YAgTe2 (space group P-421m); rSCAN; cell volume per atom 30 Å3/atom
MgZr3Pt2PdAl2 (space group Amm2), (110) surface, 3.5 Å film; r²SCAN+SOC (remark: doubtful: it includes the strain energy of another functional's geometry); E_surf 1.8 J/m2
InGaAl3Sb5 (space group Imm2, no. 44), neutral Sb interstitial, 50 atoms per supercell, pure elements as reference; DFT (LDA) (remark: doubtful: it includes the strain energy of another functional's geometry); E_f 2.8 eV
Tl2ZnSiTe4 (space group I-42m, no. 121), (100) surface, 8.3-Å-thick slab; DFT-HSE06; electron affinity (EA) 4.5 eV
Mg2Pd3Sn3 (space group P63/mcm), (10-11) surface, 10.9 Å film; DFT-HSE06 (remark: doubtful: it includes the strain energy of another functional's geometry); E_surf 0.7 J/m2
MgIn2As2 (space group P63/mmc, no. 194); DFT-PBEsol; bulk modulus 53 GPa
ZrPdAl5 (space group P4/mmm, no. 123); DFT-r2SCAN; DOS near EF (about ±0.4 eV) 0.358 states/eV per atom
RuAsSe (space group P21, no. 4); PET-OMat-S (machine-learned potential); Hill shear modulus 84.83 GPa; Hill-averaged Young's modulus 210.2 GPa; Poisson's ratio νH in the Hill approximation 0.239; speed of sound (longitudinal, polycrystalline) 5.630 km s⁻¹; polycrystalline shear wave velocity 3.297 km s⁻¹; elastic-constant Debye temperature TD 414.6 K
Sc2Au3In (space group P-3m1, no. 164), (10-10) surface, 8.2-Å-thick slab; DFT-PBEsol; E_surf 1.3 J/m2
Sc3GeN (space group P4/mbm), (100) surface, 12.2 Å film; optB88-vdW; DOS near EF (about ±0.2 eV) 1.013 states/eV per atom
In2S (space group P31m, no. 157), (10-10) surface, 5.7-Å-thick slab; DFT-PBEsol; E_surf 0.3 J/m2
Cd2HgZnSe4 (space group Amm2, no. 38), Al atom occupying a Cd lattice site, 1 in every 8 substituted; DFT-r2SCAN; a 4.255 Å; b lattice parameter 8.543 Å; unit cell dimension c 12.03 Å; average of the 4 shortest interatomic distances from the doping site 2.438 Å; volume change per atom -0.198 %